First-principles data

formula; case; method; remark; result
reaction AlH2(Cp)* → AlH2* + (Cp)* on Al-terminated D023-ZrAl3(110); -; rev-vdW-DF2; this method missed its lab check; "activation energy (Ea) relative to the adsorbed reactant state 0.59 eV; transition-state energy referenced to the vapor-phase reactant -1.88 eV"
RuF5* dissociation to RuF4* + F* on the RuAl(110) surface exposing both Al and Ru; -; rev-vdW-DF2; "this method missed its lab check; it probably has a faster way to split; further bonds break past the saddle"; "activation energy (Ea) relative to the adsorbed reactant state 0.10 eV; transition-state energy referenced to the vapor-phase reactant -5.33 eV"
Mo(NH3)P(PF3)* decomposition to Mo(NH3)(PF3)* + P* over Mo/N-terminated β-Mo2N(001); -; r²SCAN+rVV10//rev-vdW-DF2; the same calculation in rev-vdW-DF2 missed its lab check; activation energy (Ea) relative to the adsorbed reactant state 0.86 eV
bond-breaking step MoOF4* → MoF4* + O* on hydrogen-precovered molybdenum (110), 10.7 H nm⁻²; in-plane cell area 1.12 nm²; RPBE//rev-vdW-DF2; -; "activation energy (Ea) relative to the adsorbed reactant state 0.31 eV; transition-state energy referenced to the vapor-phase reactant -1.02 eV; difference in gas-referenced transition-state energy between the covered and clean surfaces (covered − clean) 0.89 eV"
elementary step MoO2Cl2* → MoOCl2* + O* on the Si termination of Mo3Si(110) at 5.9 nm⁻² I precoverage; in-plane cell area 1.35 nm²; optB88-vdW//rev-vdW-DF2; "the same calculation in rev-vdW-DF2 missed its lab check on clean surfaces' barriers; the barrier may be far too high, as the path may not begin at the reactant's lowest pose; the saddle has no imaginary mode on a rigid slab; the layer rearranges into a higher form than its reference, and a lower one may exist"; "activation energy (Ea) relative to the adsorbed reactant state 0.74 eV; transition-state energy referenced to the vapor-phase reactant 0.00 eV"
Al(CH3)3Cl* → Al(CH3)3* + Cl* on Al/Cu-terminated θ-CuAl2(101); -; r²SCAN+rVV10//rev-vdW-DF2; "the same calculation in rev-vdW-DF2 missed its lab check; only an estimate, as no saddle converged"; activation energy (Ea) relative to the adsorbed reactant state 0.17 eV
NH3* → NH2* + H* step on an Ru(10-15) slab with 1.2 chd per nm² already adsorbed; 1.69 nm² cell, chd: 1,3-cyclohexadiene; RPBE//rev-vdW-DF2; -; "activation energy (Ea) relative to the adsorbed reactant state 1.21 eV; activation energy of the reverse reaction from the separately adsorbed products 1.72 eV"
C6H6* dissociation to cyclo[CCHCHCHCHCH]* and H* over Ir(100); -; optB88-vdW//rev-vdW-DF2; the same calculation in rev-vdW-DF2 missed its lab check; "activation energy (Ea) relative to the adsorbed reactant state 1.43 eV; transition-state energy referenced to the vapor-phase reactant -1.48 eV"
reaction Rh(acac)(cod)* → Rh(cyclo[CH2CH2CHCHCH2CHCHCH])(acac)* + H* on Rh(211) precovered with 7.3 CO per nm²; 1.78 nm² cell, acac: acetylacetonate, cod: 1,5-cyclooctadiene; RPBE//rev-vdW-DF2; the reactant is unbound in this method, so this means little; activation energy (Ea) relative to the adsorbed reactant state 2.26 eV
the reaction Ni(iPr-amd)2* → Ni(CH3CH(CH3)NC(CH3)NC(CH3)CH3)(iPr-amd)* + H* on Al/Ni-terminated NiAl(110) precovered with 0.6 iPr-amd per nm²; 1.64 nm² cell, iPr-amd: N,N'-diisopropylacetamidinate; RPBE//rev-vdW-DF2; "the layer rearranges into a higher form than its reference, and a lower one may exist; the reactant is unbound in this method, so this means little"; activation energy (Ea) relative to the adsorbed reactant state 1.57 eV
the reaction Co(acac)3* → Co(CH3C(O)CHC(CH2)O)(acac)2* + H* on Si-terminated CoSi2(111) precovered with 4.0 I per nm²; 1.49 nm² cell, acac: acetylacetonate; RPBE//rev-vdW-DF2; the reactant is unbound in this method, so this means little; activation energy (Ea) relative to the adsorbed reactant state 1.99 eV
reaction IrCl(CO)3* → IrCl(CO)2* + CO* on Si-terminated IrSi(011) (axes b < a < c) precovered with 7.6 Cl per nm²; in-plane cell area 1.57 nm²; rev-vdW-DF2; "this method missed its lab check on clean surfaces' barriers; a bond is so stretched that an adsorbate may be little more than its pieces; the layer rearranges into a higher form than its reference, and a lower one may exist; an adsorbed state may be short-lived; it may split as it lands"; activation energy (Ea) relative to the adsorbed reactant state 0.44 eV
SiBr2* dissociation to SiBr* + Br* over Si-precovered, Si-terminated NbSi2(10-12) (15.6 adatoms/nm²); in-plane cell area 1.53 nm²; r²SCAN+rVV10//rev-vdW-DF2; "the same calculation in rev-vdW-DF2 missed its lab check on clean surfaces' barriers; the surface itself rearranges; an adsorbed state may be short-lived; the layer has a lower arrangement that the search missed; the layer is metastable"; activation energy (Ea) relative to the adsorbed reactant state 0.47 eV
reaction NiCp(NO)* → Ni(cyclo[CCHCHCHCH])(NO)* + H* on Ni-terminated δ-Ni2Si(100) (axes b < a < c) precovered with 7.6 H per nm²; in-plane cell area 1.05 nm²; optB88-vdW//rev-vdW-DF2; "the same calculation in rev-vdW-DF2 missed its lab check on clean surfaces' barriers; the layer rearranges into a higher form than its reference, and a lower one may exist; the barrier may be too high, as the path starts above the reactants' lowest state"; activation energy (Ea) relative to the adsorbed reactant state 1.78 eV
CH2CHC* → CHCHC* + H* on the Al-terminated Ni2Al3(10-11) surface; -; optB88-vdW//rev-vdW-DF2; the same calculation in rev-vdW-DF2 missed its lab check; activation energy (Ea) relative to the adsorbed reactant state 1.07 eV
reaction Ni(dmap)2* → Ni(dmap)* + dmap* on Ni/Si-terminated NiSi(111) precovered with 2.6 Si per nm²; 1.54 nm² cell, dmap: 1-dimethylamino-2-propoxide; rev-vdW-DF2; "this method missed its lab check on clean surfaces' barriers; the path may rise further; only an estimate, as no saddle converged"; "activation energy (Ea) relative to the adsorbed reactant state 0.17 eV; transition-state energy referenced to the vapor-phase reactant -1.67 eV"